Simulation summary

SiO₂/Si(001), Si dangling bond (backed by three Si, a centre of the Pb family) with added H near the interface, d_int = 1.0 Å (in Si, from interface #1)
functional: r2SCAN meta-GGA
remark: one site in one model; shallow levels aren't counted; a lower structure may be missing
stable charge across the gap of Si: 0.00 e

regular Si-Si bond plus S near the Si₄O₅N₂-on-Si(001) interface, d_int = 1.0 Å (in Si, from interface #1)
functional: r2SCAN meta-GGA
remark: one site in one model; shallow levels aren't counted
stable charge across the gap of Si: 0.00 e